r2SCAN+rVV10 predicts that Ti/InAs(110) (single adatom, bare surface) (remark: the adatom is metastable, as it's lower once it enters or rearranges the surface; it lies within the top layers, so is no ordinary adatom; functionals disagree on its spin) has a shortest adatom–As bond length at the global-minimum site of 2.61 angstrom, a height above the topmost atom of the clean surface at the most stable adsorption site of -0.13 angstrom, a Bader charge at the lowest-energy site of 1.15 e and an adatom local spin magnetic moment, magnitude, by Hirshfeld analysis at the energetically most favourable site of 1.54 μB.